DFT results

In2CO (R3m), (11-20) surface, 9.2 Å film by GGA-PBEsol => electronic density of states near the Fermi level (within about 0.2 eV) 0.221 states/eV per atom
Pt1 Ru1 (P-6m2, no. 187) by GGA-PBEsol => electronic density of states near the Fermi level (within about 0.2 eV) 1.355 states/eV per atom, Fermi-surface average of v<sub>F</sub> 3.654 10⁵ m/s
MgPb2 (P-6m2), (11-20) surface, 5.2 Å film by GGA-PBEsol => electronic density of states near the Fermi level (within about 0.2 eV) 0.425 states/eV per atom
MoRuSi (F-43m), (110) surface, 4.1 Å film by r²SCAN => electronic density of states near the Fermi level (within about 0.2 eV) 0.717 states/eV per atom
Ag2 Al4 Pd1 Zn1 (Amm2, no. 38) by GGA-PBE => electronic density of states near the Fermi level (within about 0.2 eV) 0.237 states/eV per atom
As2 Mo1 Nb1 (P-6m2, no. 187) by LDA => electronic density of states near the Fermi level (within about 0.2 eV) 0.704 states/eV per atom
Al3Ag (Pm-3m), (111) surface, 4.7 Å film by WC (remark: doubtful) => electronic density of states near the Fermi level (within about 0.2 eV) 0.680 states/eV per atom
(100) MnP-type PdGe surface, thickness t = 8.8 Å by GGA-PBE => electronic density of states near the Fermi level (within about 0.2 eV) 0.348 states/eV per atom